DD-PBE0 on HSE06 geometries predicts that a defect pair of a N atom occupying an O lattice site and a Li atom occupying a Mg lattice site (N_{O}–Li_{Mg}) in rock-salt MgO (q = -1, S = 1/2, near-C4v symmetry) has a net spin on all the Li atoms of 0.04 electrons, a net spin on all the Mg atoms of 0.04 electrons, a net spin on all the N atoms of 0.81 electrons and a net spin on all the O atoms of 0.11 electrons.